DFT results

Task: estimate the PBE+U result for cubic Pb<sub>2</sub>HfTiO<sub>6</sub> (Fm-3m, no. 225).
Answer: atomic volume 14 Å^3/atom

Task: estimate the DFT (PBE) result for cubic Hf<sub>6</sub>Co<sub>7</sub>Ga<sub>8</sub>Al<sub>8</sub> (Fm-3m, no. 225).
Answer: atomic volume 15 Å^3/atom

Q: What does PET-OMat-S (machine-learned potential) give for rhombohedral Ga<sub>4</sub>PbSi (R3m, no. 160) (under uniaxial strain of -2% in the [0001] direction)?
A: The atomic volume is 22 Å^3/atom.

Task: estimate the DFT (PBE) result for trigonal Si<sub>3</sub>Ge<sub>2</sub>Sn (P3m1, no. 156) ((10-10) biaxial strain, ε = +2.4%).
Answer: atomic volume 25 Å^3/atom

Q: What does vdW-DF-cx give for WMo3S8 (Cm) (-2% uniaxial strain along [010])?
A: The atomic volume is 17 Å^3/atom.

Q: What does rev-vdW-DF2 give for trigonal Sn<sub>2</sub>Si<sub>4</sub>C<sub>3</sub>Ge<sub>3</sub> (P3m1, no. 156) ((0001) biaxial strain, ε = +2.4%)?
A: The atomic volume is 18 Å^3/atom.

Q: What does PET-OMAD-S+D3(BJ) (machine-learned potential) give for tetragonal CaMgNH (I4<sub>1</sub>md, no. 109) ((100) biaxial strain, ε = +0.75%)?
A: The atomic volume is 13 Å^3/atom.

Q: What does DFT (PBEsol) give for tetragonal W<sub>2</sub>CrO<sub>9</sub> (P4/mmm, no. 123)?
A: The atomic volume is 13 Å^3/atom.

Task: estimate the DFT (PBEsol) result for CoNiGeSi (Pmc21) (-1.5% uniaxial strain along [100]).
Answer: atomic volume 12 Å^3/atom

Task: estimate the SevenNet-0 (machine-learned potential) result for rhombohedral CoNi<sub>4</sub>Si<sub>10</sub> (R-3m, no. 166).
Answer: atomic volume 13 Å^3/atom

Task: estimate the r2SCAN meta-GGA result for orthorhombic HfTiO<sub>4</sub> (hafnium titanate) (P2<sub>1</sub>2<sub>1</sub>2, no. 18).
Answer: atomic volume 11 Å^3/atom

Task: estimate the DFT (PBEsol) result for tetragonal AgHgO (P4/mmm, no. 123).
Answer: atomic volume 17 Å^3/atom

Q: What does SevenNet-l3i5 (machine-learned potential) give for ZrTi3O8 (P-4m2)?
A: The atomic volume is 13 Å^3/atom.

Q: What does DFT (PBE) give for monoclinic CSiO<sub>4</sub> (C2, no. 5)?
A: The atomic volume is 11 Å^3/atom.

Q: What does DFT (PBEsol) give for tetragonal BaY<sub>2</sub>Ta<sub>2</sub>O<sub>9</sub> (I4/mmm, no. 139) (pressure: 4 GPa)?
A: The atomic volume is 13 Å^3/atom.

Q: What does PET-OMat-S (machine-learned potential) give for tetragonal MnPtCo<sub>2</sub> (P4mm, no. 99)?
A: The atomic volume is 13 Å^3/atom.